DFT results

* CrAgSSe (No. 160), at 3 GPa: PBE largest atomic spin magnetic moment 2.724 μ_B